- cubic Cs$_2$BiGaBr$_6$ (Fm$\bar{3}$m, no. 225): r²SCAN+rVV10 electron band mass 0.27 m_e
- tetragonal Zr$_4$RhCu (I422, no. 97): PBEsol logarithmically averaged phonon energy ħω_log 12.8 meV, London magnetic penetration depth of the defect-free crystal 88 nm, ξ$_{clean}$ 21 nm, relative width of the superconducting gap distribution on the Fermi surface 25 %, twice the first moment of the Eliashberg function α²F(ω) 203 meV²
- Cs2Na3(CN2)2(N3) (Fmmm): r²SCAN, of the electrons alone, at long wavelengths optical refractive index 1.610, birefringence 0.133
- cubic K$_2$RhInH$_6$ (Fm$\bar{3}$m, no. 225), carriers: electrons: a calculation of masses (PBEsol's bands fitted to HSE06's, without spin-orbit coupling) HSE06 electron effective mass along the lightest direction 0.30 m_e, m$_e$* (HSE06, heaviest direction) 0.30 m_e, n-type DOS effective mass m$_d$* at the HSE06 level 4.73 m_e, assured HSE06 electron DOS effective mass 4.73 m_e, HSE06 Fermi surface complexity factor for electrons 63.0, assured electron complexity factor (HSE06) 63.0
- cubic Hg$_3$Tl (Pm$\bar{3}$m, no. 221): isotropic Eliashberg theory in PBEsol superconducting T$_c$ within the isotropic approximation to Eliashberg theory 2.4 K
- cubic Cu$_2$O (Fd$\bar{3}$m, no. 227): HSE06 net spin moment 0.00 μ_B/atom
- orthorhombic SbSeI (Pnma, no. 62): r²SCAN+rVV10 density ρ 5.67 g cm⁻³, signed distance to the hull of all other phases (positive above) -42 meV/atom, cohesive energy (E$_{coh}$) 2.68 eV/atom [lab value: density = 5.8 g/cm³ (single crystal)]
- tetragonal Na$_2$Hg$_3$PbBi$_4$ (P4/mmm, no. 123), wavelength: 633, thickness: 10: PBEsol lowest plasma energy ħω_p over all polarisations 2.26 eV, E$_p$,mid/E$_p$,max of the three principal plasma energies 1, R(633 nm) 68 %, −ε′/ε″ (633 nm) 0.61, color coordinate L* 88, redness (a*) -2
- perovskite CsCaH$_3$: r²SCAN+rVV10 density ρ 3.05 g cm⁻³, signed distance to the hull of all other phases (positive above) 5 meV/atom, cohesive energy (E$_{coh}$) 2.54 eV/atom
- rhombohedral BeNiF$_6$ (R$\bar{3}$, no. 148): r2SCAN net spin moment 0.00 μ_B/atom
- orthorhombic CaRhGe$_2$ (Cmcm, no. 63): anisotropic Eliashberg theory in PBEsol anisotropic Eliashberg T$_c$ 4.0 K
- trigonal Ta$_2$CSe$_2$ (P$\bar{3}$m1, no. 164): r2SCAN average volume per atom 17.9 A^3/atom